formula; symmetry; system; theory; result
Fe2O6Sr3; I4/mmm, #139; -; PBE; "DOS near E_F (about ±0.4 eV) 0.348 states/eV per atom; spin polarization around the Fermi energy -53.75 %; maximum local spin moment 3.342 μ_B"
S8TaTi2V; Cmm2, #35; +1% biaxial strain parallel to (100); PBEsol; "DOS near E_F (about ±0.4 eV) 0.474 states/eV per atom; spin polarization around the Fermi energy 32.99 %; maximum local spin moment 0.965 μ_B; strain energy 2.341 meV atom⁻¹; ⟨σ_∥⟩ (tension positive) 2.120 GPa"
Zr3Ti2Si3; P63/mcm; -; LDA; DOS near E_F (about ±0.4 eV) 0.606 states/eV per atom
GeHfSi7Ti7; Pm, #6; pressurized to 1.5 GPa; r²SCAN; DOS near E_F (about ±0.4 eV) 0.357 states/eV per atom
CoNiSi4; C2/m; +3% uniaxial strain along [001], other dimensions held; revPBE; DOS near E_F (about ±0.4 eV) 0.211 states/eV per atom
Ag8CsLuSb4; C2/m, #12; -; r²SCAN; DOS near E_F (about ±0.4 eV) 0.202 states/eV per atom
Ge3Si5C4; Pm; at 15 GPa; LDA; DOS near E_F (about ±0.4 eV) 0.170 states/eV per atom
Ge11Pb5; P3m1, #156; same cell size and shape as Sn5Ge11; WC; DOS near E_F (about ±0.4 eV) 0.213 states/eV per atom